Simulation summary

At the rev-vdW-DF2 level, one Nb dopant at a first-layer Ru lattice site of the Ru(10-11) slab shows a vertical position of Nb above the clean surface's outermost atoms of 0.17 Å, a displacement Δr of Nb from its nominal lattice site of 0.20 Å, a distance from the niobium atom to its nearest ruthenium neighbor of 2.62 Å, a Bader charge on Nb of 1.02 e and a maximal displacement magnitude among host atoms of 0.03 Å.

At the rev-vdW-DF2 level, substitutional Nb at a lattice site 0.7 Å below the stepped Rh(211) surface shows a vertical position of Nb above the clean surface's outermost atoms of -0.68 Å, a displacement Δr of Nb from its nominal lattice site of 0.06 Å, a distance from the niobium atom to its nearest rhodium neighbor of 2.60 Å, a Bader charge on Nb of 1.31 e and a maximal displacement magnitude among host atoms of 0.05 Å.